Calculated properties

Crystal & Symmetry & Method & Shear elastic modulus [GPa] & Young modulus [GPa] & Poisson's ratio σ & Theoretical density [g cm⁻³] & Bulk modulus (K) [GPa] & Universal anisotropy \\
\hline
CuMo$_{2}$SbO$_{8}$ & C2/c & r2SCAN meta-GGA & 40.9 & 104 & 0.27 & 5.73 & 72.7 & 0.55 \\
Ta$_{2}$GeC & R3m & r2SCAN meta-GGA & 115 & 296 & 0.28 & 13.2 & 228 & 0.86 \\
Pr$_{2}$Fe$_{2}$O$_{3}$Se$_{2}$ & I4/mmm & r2SCAN meta-GGA & 46.6 & 119 & 0.28 & 6.48 & 81.6 & 0.59 \\
Ba2MnB6O12 & R-3 & r²SCAN+U & 29.7 & 77.4 & 0.30 & 3.94 & 58.8 & 4.0 \\
La$_{2}$Sn$_{5}$ & Cmmm & r2SCAN meta-GGA & 32.2 & 80.8 & 0.26 & 7.25 & 54.2 & 0.60 \\
LaZr$_{2}$Pd$_{9}$ & P4/mmm & r2SCAN meta-GGA & 71.5 & 186 & 0.30 & 10.5 & 157 & 0.08 \\
Sc2NbRu3 & Cmmm & r2SCAN meta-GGA & 91.3 & 235 & 0.29 & 8.35 & 184 & 0.31 \\
GeSF$_{2}$ & Pnna & r²SCAN+rVV10 & 7.6 & 18.7 & 0.23 & 3.24 & 11.3 & 3.3 \\